Calculated properties

## trigonal ordered Hf0.75Zr0.25P (space group P3m1), neutral Zr vacancy, supercell size: 32 atoms
PBEsol results
N(E) within ~0.4 eV of EF: 0.333 states/eV per atom

## BaAuSbTe3 (space group P21/m)
HSE06 results
formation energy from the elements: -0.72 eV atom⁻¹

## LaYInGa (space group P4mm), (110) surface, 10.4 Å film
PBEsol results
E_surf: 1.00 J/m^2

## trigonal Ba3Sc2TaO9 (space group P-3m1), neutral antisite Ta on the Sc sublattice, supercell size: 30 atoms
r2SCAN results
avg. 1NN radial relaxation around the defect (+ outward, − inward): -0.097 Å
largest host-atom relaxation distance: 0.105 Å